Simulation summary

MgNi4P3 [P4/mmm]; r2SCAN; average Bader volume of Mg: 5.7 Å³; average Bader volume of Ni: 11.7 Å³; average Bader volume of P: 16.0 Å³
cubic intermetallic MgIrPdIn [F-43m]; r2SCAN; average Bader volume of Mg: 5.2 Å³; average Bader volume of Ir: 24.5 Å³; average Bader volume of Pd: 19.6 Å³; average Bader volume of In: 15.2 Å³
cubic intermetallic Ca3Rh4Ga4 [I-43m]; r2SCAN; average Bader volume of Ca: 14.8 Å³; average Bader volume of Rh: 23.0 Å³; average Bader volume of Ga: 20.6 Å³
monoclinic C2H10N2O6P2Zn2 [P21/c]; r²SCAN+rVV10; average Bader volume of N: 13.3 Å³; average Bader volume of H: 5.8 Å³; average Bader volume of Zn: 11.5 Å³; average Bader volume of C: 7.7 Å³; average Bader volume of P: 3.9 Å³; average Bader volume of O: 17.3 Å³
orthorhombic BaNiPu2S4 (barium nickel plutonium sulfide) [Cmcm]; r2SCAN; average Bader volume of Ba: 26.1 Å³; average Bader volume of Ni: 13.5 Å³; average Bader volume of Pu: 20.3 Å³; average Bader volume of S: 26.2 Å³
orthorhombic C1 I14 Zr6 [Cmce]; r²SCAN+rVV10; average Bader volume of Zr: 14.9 Å³; average Bader volume of C: 16.9 Å³; average Bader volume of I: 42.6 Å³
HfTa4Nb2 [Ama2]; r2SCAN; average Bader volume of Hf: 15.8 Å³; average Bader volume of Ta: 20.4 Å³; average Bader volume of Nb: 17.4 Å³
cubic FeCoAlSi (iron cobalt aluminum silicide) [F-43m]; r2SCAN; average Bader volume of Fe: 13.4 Å³; average Bader volume of Co: 13.6 Å³; average Bader volume of Al: 4.0 Å³; average Bader volume of Si: 11.7 Å³
monoclinic Hf2ZnAs (hafnium zinc arsenide) [P21/m]; r2SCAN; average Bader volume of Hf: 15.6 Å³; average Bader volume of Zn: 18.1 Å³; average Bader volume of As: 22.1 Å³
tetragonal As2 Cu1 Ge1 [I-42d]; r2SCAN; average Bader volume of Cu: 15.5 Å³; average Bader volume of Ge: 19.5 Å³; average Bader volume of As: 25.0 Å³
cubic Sr (strontium) [Im-3m]; r2SCAN; average Bader volume of Sr: 55.6 Å³
orthorhombic intermetallic Y6Co2Ru [Immm]; r2SCAN; average Bader volume of Y: 20.5 Å³; average Bader volume of Co: 25.9 Å³; average Bader volume of Ru: 38.6 Å³
orthorhombic NaBeScTe3 (sodium beryllium scandium telluride) [Cmcm]; r²SCAN+rVV10; average Bader volume of Na: 10.6 Å³; average Bader volume of Be: 3.2 Å³; average Bader volume of Sc: 11.6 Å³; average Bader volume of Te: 45.2 Å³
hexagonal intermetallic YAgZn [P63/mmc]; r2SCAN; average Bader volume of Y: 16.5 Å³; average Bader volume of Ag: 26.1 Å³; average Bader volume of Zn: 20.4 Å³
cubic intermetallic ScAgSn [F-43m]; r2SCAN; average Bader volume of Sc: 12.7 Å³; average Bader volume of Ag: 24.9 Å³; average Bader volume of Sn: 30.5 Å³
tetragonal CuZn2GaS4 (copper zinc gallium sulfide) [I-42m]; r2SCAN; average Bader volume of Cu: 14.0 Å³; average Bader volume of Zn: 13.0 Å³; average Bader volume of Ga: 12.5 Å³; average Bader volume of S: 25.0 Å³
hexagonal intermetallic Sr2Mg6In3 [P-62m]; r2SCAN; average Bader volume of Sr: 22.9 Å³; average Bader volume of Mg: 15.4 Å³; average Bader volume of In: 58.6 Å³
triclinic C11H10MoNO4Pt [P-1]; r²SCAN+rVV10; average Bader volume of N: 10.8 Å³; average Bader volume of H: 6.2 Å³; average Bader volume of Mo: 12.9 Å³; average Bader volume of Pt: 24.1 Å³; average Bader volume of C: 9.6 Å³; average Bader volume of O: 18.5 Å³
monoclinic C10H14O3S2 [P21]; r²SCAN+rVV10; average Bader volume of C: 9.0 Å³; average Bader volume of H: 5.8 Å³; average Bader volume of O: 17.1 Å³; average Bader volume of S: 21.2 Å³
rhombohedral K2AgIrCl6 (potassium silver iridium chloride) [R-3]; r²SCAN+rVV10; average Bader volume of K: 21.1 Å³; average Bader volume of Ag: 18.2 Å³; average Bader volume of Ir: 15.0 Å³; average Bader volume of Cl: 27.5 Å³
tetragonal intermetallic Sr2Al7Sn [P-4m2]; r2SCAN; average Bader volume of Sr: 20.3 Å³; average Bader volume of Al: 22.7 Å³; average Bader volume of Sn: 34.1 Å³
monoclinic Tl3Ni2PaO6 (thallium nickel protactinium oxide) [C2/m]; r²SCAN+U; average Bader volume of Tl: 22.2 Å³; average Bader volume of Ni: 9.6 Å³; average Bader volume of Pa: 15.4 Å³; average Bader volume of O: 12.6 Å³
orthorhombic C3H7MgNO7 [P212121]; r²SCAN+rVV10; average Bader volume of N: 12.1 Å³; average Bader volume of H: 4.0 Å³; average Bader volume of Mg: 4.6 Å³; average Bader volume of C: 6.3 Å³; average Bader volume of O: 16.3 Å³
tetragonal Br5 Cs2 O1 Pa1 [I4mm]; r²SCAN+rVV10; average Bader volume of Cs: 39.5 Å³; average Bader volume of Pa: 18.7 Å³; average Bader volume of O: 23.4 Å³; average Bader volume of Br: 39.5 Å³